First-principles data

Crystal; Space group; System; Theory; Remark; Result
pre-perovskite PTO; -; vanadium atom occupying a titanium lattice site; r2SCAN with HSE06 band edges; -; "number of unpaired electrons in the +1 charge state 0.00; number of unpaired electrons in the 0 charge state 1; number of unpaired electrons in the -1 charge state 2"
NaLuS2 (sodium lutetium sulfide); R-3m; antisite sodium on the lutetium sublattice; r2SCAN with HSE06 band edges; further charges may be stable; "number of unpaired electrons in the 0 charge state 0.00; number of unpaired electrons in the -1 charge state 1; number of unpaired electrons in the -2 charge state 0.00"
PbZrO3 (PZO); Pbam; niobium atom occupying a zirconium lattice site; r2SCAN with HSE06 band edges; -; "number of unpaired electrons in the +1 charge state 0.00; number of unpaired electrons in the 0 charge state 1; number of unpaired electrons in the -1 charge state 0.00; number of unpaired electrons in the -2 charge state 1; number of unpaired electrons in the -3 charge state 0.00"
SrCuSb; P63/mmc; Cr on Cu's site; r2SCAN+rVV10 with HSE06 band edges; -; number of unpaired electrons in the 0 charge state 5
Cd2Si2AsP3; C2; chromium atom occupying a cadmium lattice site; r2SCAN with HSE06 band edges; -; "number of unpaired electrons in the +1 charge state 3; number of unpaired electrons in the 0 charge state 4; number of unpaired electrons in the -1 charge state 5"
zinc-blende GeSi; -; cerium atom occupying a germanium lattice site; r2SCAN with HSE06 band edges; -; "number of unpaired electrons in the +1 charge state 1; number of unpaired electrons in the 0 charge state 2; number of unpaired electrons in the -1 charge state 1"
CaZn(CO3)2; R-3; interstitial Ca; r2SCAN with HSE06 band edges; further charges may be stable; "number of unpaired electrons in the +2 charge state 0.00; number of unpaired electrons in the +1 charge state 1; number of unpaired electrons in the 0 charge state 0.00"
AgCuAl2Se4; I-42m; silicon atom occupying an aluminum lattice site; r2SCAN with HSE06 band edges; -; "number of unpaired electrons in the +1 charge state 0.00; number of unpaired electrons in the 0 charge state 1; number of unpaired electrons in the -1 charge state 0.00"
BaGeSiS4; P2_1/m; lanthanum atom occupying a barium lattice site; r2SCAN+rVV10 with HSE06 band edges; further charges may be stable; "number of unpaired electrons in the +1 charge state 0.00; number of unpaired electrons in the 0 charge state 1"
Hf3TiO8; I-42m; niobium atom occupying a hafnium lattice site, site 4d at 0 0.5 0.25; r2SCAN with HSE06 band edges; further charges may be stable; "number of unpaired electrons in the +1 charge state 0.00; number of unpaired electrons in the 0 charge state 1; number of unpaired electrons in the -1 charge state 2"
BaCu2Se2; Pnma; Se vacancy, site 4c at 0.34 0.25 0.46; r2SCAN with HSE06 band edges; -; "number of unpaired electrons in the +2 charge state 0.00; number of unpaired electrons in the 0 charge state 0.00; number of unpaired electrons in the -1 charge state 1; number of unpaired electrons in the -2 charge state 0.00"
BaGe4O9 (barium tetragermanate); P321; lanthanum atom occupying a barium lattice site; r2SCAN with HSE06 band edges; "further charges may be stable; The perfect crystal gains by a distortion that a defect or a carrier set off in another calculation, so it is probably unstable at 0 K, and these numbers are for the undistorted form"; "number of unpaired electrons in the +1 charge state 0.00; number of unpaired electrons in the 0 charge state 1"
Al2AsP; P-4m2; magnesium atom occupying an aluminum lattice site; r2SCAN with HSE06 band edges; further charges may be stable; "number of unpaired electrons in the 0 charge state 1; number of unpaired electrons in the -1 charge state 0.00"
Y2(CN2)3; R-3c; Ca on Y's site; r2SCAN with HSE06 band edges; further charges may be stable; "number of unpaired electrons in the 0 charge state 1; number of unpaired electrons in the -1 charge state 0.00"
Ag2CdZn3Ga2S8; P1; missing cadmium atom; r2SCAN with HSE06 band edges; further charges may be stable; "number of unpaired electrons in the +2 charge state 0.00; number of unpaired electrons in the -1 charge state 1; number of unpaired electrons in the -2 charge state 0.00"
BiSiTe3; R-3; iodine atom occupying a tellurium lattice site; r2SCAN+rVV10 with HSE06 band edges; -; "number of unpaired electrons in the +1 charge state 0.00; number of unpaired electrons in the 0 charge state 1; number of unpaired electrons in the -1 charge state 0.00"
orthorhombic La2TiO5; -; magnesium atom occupying a lanthanum lattice site, site 4c at 0.1 0.25 0.22; r2SCAN with HSE06 band edges; further charges may be stable; "number of unpaired electrons in the +2 charge state 1; number of unpaired electrons in the 0 charge state 1; number of unpaired electrons in the -1 charge state 0.00"
OI-hafnia; -; scandium atom occupying a hafnium lattice site; r2SCAN with HSE06 band edges; -; "number of unpaired electrons in the +1 charge state 0.00; number of unpaired electrons in the 0 charge state 1; number of unpaired electrons in the -1 charge state 0.00"
cubic antiperovskite Ca3SnO; -; hydrogen interstitial; r2SCAN with HSE06 band edges; -; "number of unpaired electrons in the +1 charge state 0.00; number of unpaired electrons in the 0 charge state 1; number of unpaired electrons in the -1 charge state 0.00"
Rb2Pt3S4; Fmmm; missing platinum atom, site 8e at 0.25 0.25 0; r2SCAN+rVV10 with HSE06 band edges; further charges may be stable; "number of unpaired electrons in the +1 charge state 1; number of unpaired electrons in the 0 charge state 2; number of unpaired electrons in the -1 charge state 1; number of unpaired electrons in the -2 charge state 0.00"
SrSc2F8; C2/m; antisite scandium on the strontium sublattice; r2SCAN with HSE06 band edges; further charges may be stable; "number of unpaired electrons in the +1 charge state 0.00; number of unpaired electrons in the 0 charge state 1"
HoTaO4; C2/c; W on Ta's site; r2SCAN with HSE06 band edges; further charges may be stable; "number of unpaired electrons in the +1 charge state 0.00; number of unpaired electrons in the 0 charge state 1; number of unpaired electrons in the -1 charge state 2; number of unpaired electrons in the -3 charge state 0.00"
RuSbS; P2_1/c; fluorine atom occupying a sulfur lattice site; r2SCAN with HSE06 band edges; -; "number of unpaired electrons in the +1 charge state 0.00; number of unpaired electrons in the 0 charge state 1; number of unpaired electrons in the -1 charge state 0.00"
SrO2; Pnma; F on O's site, site 4c at 0.37 0.25 0.57; r2SCAN with HSE06 band edges; further charges may be stable; "number of unpaired electrons in the 0 charge state 1; number of unpaired electrons in the -1 charge state 0.00"
HgCd2Te3; Cmc2_1; tellurium self-interstitial; r2SCAN+rVV10 with HSE06 band edges; -; "number of unpaired electrons in the +2 charge state 0.00; number of unpaired electrons in the +1 charge state 1; number of unpaired electrons in the 0 charge state 0.00"
Cu2SiSe3; Cc; phosphorus atom occupying a silicon lattice site; r2SCAN with HSE06 band edges; -; "number of unpaired electrons in the +1 charge state 0.00; number of unpaired electrons in the 0 charge state 1; number of unpaired electrons in the -1 charge state 0.00"
Ag2SiO3 (silver metasilicate); P2_12_12_1; chromium atom occupying a silver lattice site, site 4a at 0.1 0.13 0.62; r2SCAN with HSE06 band edges; further charges may be stable; "number of unpaired electrons in the +2 charge state 3; number of unpaired electrons in the +1 charge state 4"
SnTa2O6; C2/c; Sn on Ta's site; r2SCAN with HSE06 band edges; further charges may be stable; "number of unpaired electrons in the 0 charge state 1; number of unpaired electrons in the -1 charge state 0.00"
AlN (aluminum nitride); -; platinum interstitial; r2SCAN with HSE06 band edges; further charges may be stable; number of unpaired electrons in the -2 charge state 0.00
h-boron nitride; -; aluminum interstitial; r2SCAN+rVV10 with HSE06 band edges; -; "number of unpaired electrons in the +3 charge state 0.00; number of unpaired electrons in the +1 charge state 0.00; number of unpaired electrons in the 0 charge state 1; number of unpaired electrons in the -1 charge state 0.00; number of unpaired electrons in the -2 charge state 1"
NaAu(IO3)4; P1; hydrogen interstitial; r2SCAN with HSE06 band edges; -; "number of unpaired electrons in the +1 charge state 0.00; number of unpaired electrons in the 0 charge state 1; number of unpaired electrons in the -1 charge state 0.00"
CsErZnSe3; Cmcm; lithium atom occupying a zinc lattice site; r2SCAN+rVV10 with HSE06 band edges; further charges may be stable; "number of unpaired electrons in the 0 charge state 1; number of unpaired electrons in the -1 charge state 0.00"